[r2SCAN meta-GGA] La₆AlCrO₂ (space group Fm3̄m) (remark: doubtful: two programs disagree under PBEsol): bulk modulus = 65 GPa
[PET-OMat-S (machine-learned potential)] Cu₆Ru₆Nb₃Ir (space group P3m1): bulk modulus = 195 GPa
[PET-OMat-S (machine-learned potential)] Ta7NbN8 (space group P-6m2): bulk modulus = 348 GPa
[PET-OMat-S (machine-learned potential)] LuMnRuSi₂ (space group I4̄m2): bulk modulus = 145 GPa